Simulation summary

crystal & symmetry & case & experiment & theory & remark & result \\
\hline
tetragonal Ca$_3$LaInO$_4$ & I4mm, tetragonal & - & - & DFT-r2SCAN & - & volume per atom 16 Å3/atom \\
tetragonal Zn$_4$CoS$_5$ & I$\bar{4}$, tetragonal & - & - & DFT-r2SCAN & - & largest local moment 2.36 μ_B; saturation magnetisation μ_0M_s 0.00 T; energy by which FM order is favored over the best competing order -3 meV per magnetic atom \\
hexagonal V$_3$ZnC$_2$ & P6$_3$/mmc, hexagonal & - & - & r²SCAN, from the Fermi surface & - & ⟨ħω_p⟩ 2.55 eV \\
WO3 & P6 & (10-10) surface & - & DFT-r2SCAN & - & surface formation energy 1.1 J/m2 \\
hexagonal LaNb$_3$S$_6$ & P6$_3$22, hexagonal & temperature: 900, carriers: holes, doping: 19 & - & DFT-r2SCAN & - & AMSET hole mobility along the second-best axis at 900 K 17 cm²/(V s); ratio of POP to total scattering rate for holes in the pristine crystal at T = 900 K 97 %; hole POP scattering rate at 900 K (undoped crystal) 147.2 per ps; hole drift mobility μ computed using AMSET at a carrier density of 10¹⁹ cm⁻³ and 900 K 11 cm²/(V s); p-type conductivity at p = 10¹⁹ cm⁻³ and 900 K (AMSET) 18 S/cm; p-type PF_max (AMSET, best axis, 900 K) 26.1 μW/(cm K²) \\
tetragonal LaIrSi$_3$ & I4mm, tetragonal & - & band gap 0 eV (a metal, no gap) & DFT-r2SCAN & - & calculated energy band gap 0.0 eV \\
tetragonal GeSi$_2$O$_6$ & P4$_3$2$_1$2, tetragonal & - & - & DFT-r2SCAN & - & shear modulus μ 35 GPa; E-modulus 64 GPa \\
PtTe2 & P-3m1 & - & - & DFT-PBEsol & - & ρ(300 K) with SOC for 8 nm × 8 nm wire 41.0 uOhm cm \\
orthorhombic NdAsSe & Pnma, orthorhombic & - & - & DFT-r2SCAN & - & bulk modulus B 76 GPa \\
rhombohedral LaAgTi$_2$O$_6$ & R32, rhombohedral & - & - & DFT-r2SCAN & - & volume per atom 12 Å3/atom \\
cubic Co$_4$Zn$_9$ & I$\bar{4}$3m, cubic & - & - & DFT-r2SCAN & - & total magnetic moment per atom 0.5 μB per atom \\
Zn3SiO5 & P21 & - & - & DFT-r2SCAN & - & bulk modulus B 108 GPa \\
TlBiSe2 & P-3m1 & - & - & HSE06 with spin-orbit coupling & - & energy gap E$_g$ from HSE06 with spin-orbit interaction 0.14 eV; E$_{inv}$ (HSE06, negative for inverted bands) -0.16 eV; topological gap (HSE06) 0.14 eV \\
rhombohedral MgCo$_2$MnO$_6$ & R3, rhombohedral & temperature: 300 & - & Boltzmann equation in r²SCAN+U & without scattering by spins & isotropically averaged lattice contribution to the thermal conductivity at 300 K (DFT+U, r2SCAN functional) 34.4 W m-1 K-1; minimum over directions of the lattice thermal conductivity κ$_l$ at 300 K from Boltzmann transport using r2SCAN with a Hubbard U correction 33.76 W m-1 K-1; ratio of maximum to minimum directional lattice thermal conductivity at 300 K from the Boltzmann transport equation with r2SCAN+U 1.06 \\
HfTaWSb & Cmcm & - & - & r²SCAN+rVV10 & - & shear modulus μ 65 GPa; E-modulus 175 GPa \\
trigonal Mg$_3$AsP & P3m1, trigonal & temperature: 900, bands: hse06, carriers: electrons, doping: 19 & - & AMSET without the carriers' screening of phonons (r²SCAN's bands fitted to HSE06's, with spin-orbit coupling) & - & AMSET-predicted Seebeck coefficient α at 900 K for 10¹⁹ cm⁻³ electron doping -456 μV/K; n-type PF_max at 900 K calculated with AMSET 35.1 μW/(cm K²); AMSET power factor at 900 K and optimal electron doping along the most favourable axis 41.1 μW/(cm K²); n-type power factor anisotropy at 900 K (AMSET, best-axis peak over worst-axis value at the same doping) 1.8; peak n-type ZT at 900 K with an assumed lattice thermal conductivity 1.36 \\